Compound  Symmetry  System  Method  Remark  Result
a free-standing (100) film of 6 cation layers cut from polar orthorhombic (Pca21) HfO2  -  polar axis c, at -3% biaxial strain, bare  r²SCAN+rVV10  not checked against measurements  surface energy (mean of both faces, relative to the equally strained crystal) 2.06 J/m2; energy relative to the bulk monoclinic (P21/c) phase without strain 634.9 meV per cation; energy of the equally strained crystal that it was cut from relative to the bulk monoclinic (P21/c) phase without strain 126.5 meV per cation; magnitude of the difference between its faces' vacuum levels 0.00 eV
substrate-free Hf$_{0.5}$Zr$_{0.5}$O$_{2}$ film with a thickness of 8 cation layers, cut parallel to the (010) plane of the polar Pca21 crystal  -  spontaneous polarization along c, Hf and Zr on alternating atomic planes, 2:1 F-for-O exchange, 2 O replaced per 27 Å² of each surface  r²SCAN+rVV10  not checked against measurements  surface energy (mean of both faces, relative to the crystal and free HF and H2O at 0 K) -1.07 J/m2; energy relative to the bulk monoclinic (P21/c) phase and free HF and H2O at 0 K -183.1 meV per cation; energy of the crystal that it was cut from relative to the bulk monoclinic (P21/c) phase 38.7 meV per cation; energy change from the bare film (per O replaced by 2 F, taking up HF and giving off H2O, negative if favorable) -2.713 eV; magnitude of the difference between its faces' vacuum levels 0.00 eV; change in ionisation energy from the bare film (from the bulk band edge, mean of both faces) 0.13 eV
slab model of the antipolar orthorhombic Pbca ZrO$_{2}$ (011) surface (free-standing, 8 cation layers)  -  Miller indices referred to a 10.1 × 5.3 × 5.1 Å cell, 6 H$_{2}$O adsorbed per 74 Å² surface cell on each side  one-shot HSE06 on r²SCAN+rVV10 orbitals and geometries  the same calculation in r2SCAN+rVV10 missed its lab check  surface energy (mean of both faces, relative to the crystal and free H2O at 0 K) -0.06 J/m2; energy change from the bare film (per H2O taken up, negative if favorable) -1.284 eV
6-cation-layer rutile (P42/mnm) TiO$_{2}$(101) slab in vacuum  -  2×1 supercell, 2 NH$_{3}$ adsorbed on each surface per 50 Å² cell  PBEsol on r²SCAN+rVV10 geometries  not checked against measurements  surface energy (mean of both faces, relative to the crystal and free NH3 at 0 K) 0.31 J/m2; energy change from the bare film (per NH3 taken up, negative if favorable) -1.282 eV
substrate-free film of 5 cation layers cut parallel to (11-20) from a wurtzite-type ZnO crystal (P63mc)  -  unpassivated  PBEsol on r²SCAN+rVV10 geometries  not checked against measurements  surface energy (mean of both faces) 1.05 J/m2; energy relative to the bulk wurtzite (P63mc) phase 382.3 meV per cation; magnitude of the difference between its faces' vacuum levels 0.00 eV
tantalum disilicide (TaSi$_{2}$)  P6$_{4}$22, #181  (11-20) facet, outer planes as cut: TaSi2/Si2/Ta2/Si2 at depths of 0.0/1.1/1.2/1.3 Å  optB88-vdW//rev-vdW-DF2  not checked against measurements  surface energy 2.26 J/m2
free-standing rock-salt (Fm-3m) MgO(100) slab with 8 cation layers  -  2×2 supercell, 2 HCl adsorbed on each surface per 35 Å² cell  PBEsol on r²SCAN+rVV10 geometries  not checked against measurements  surface energy (mean of both faces, relative to the crystal and free HCl at 0 K) 0.27 J/m2; energy relative to the bulk rock salt (Fm-3m) phase and free HCl at 0 K 37.1 meV per cation; energy change from the bare film (per HCl taken up, negative if favorable) -0.798 eV